DFT results

r2SCAN meta-GGA run on orthorhombic RaHBr (space group Pnma, No. 62) finished: calculated band gap = 3.8 eV
r²SCAN+D4 run on rhombohedral Ti2Te3 (space group R3m, No. 160) finished: formation energy = -0.8 eV per atom